Co2AuSe4 [I41/amd], neutral B interstitial, 28-atom cell / GGA-PBEsol / D(E) averaged from about 0.4 eV below to about 0.4 eV above E_F 0.414 states/eV per atom
Mg2PdAu8 [C2/m], (001) surface, 12.4 Å film / r²SCAN / mean nearest-neighbor separation 2.788 Å / film thickness (nucleus to nucleus) 11.49 Å / shortest interatomic distance 2.710 Å
Cr5B6 [Cmmm], manganese substitutional on chromium (site 2 of 3), 1 in every 20 substituted / PBEsol+DMFT / largest persistent d-electron local moment in the paramagnet 0.918 μ_B / maximum equal-time d-shell moment 2.093 μ_B
(10-10)-oriented NiRhF6 surface [R-3], thickness t = 5.7 Å / DFT-LDA / specific surface energy 0.88 J/m2
NiTeO2 [P1], neutral vacancy on the oxygen sublattice (site 7 of 8), 32-atom simulation cell, with respect to the elemental phases / GGA-PBEsol (remark: doubtful) / ΔE_f 2.16 eV
AgPd4Sn [F-43m] / r²SCAN / D(E) averaged from about 0.4 eV below to about 0.4 eV above E_F 0.578 states/eV per atom
(001)-oriented YMoN3 surface [C2/c], thickness t = 5.8 Å / r²SCAN / specific surface energy 1.33 J/m2
Gd6FeBi2 [P-62m] / GGA-PBEsol (remark: doubtful) / D(E) averaged from about 0.4 eV below to about 0.4 eV above E_F 2.222 states/eV per atom / spin polarization P close to the Fermi level -50.55 % / max. atomic spin moment m_s 7.311 μ_B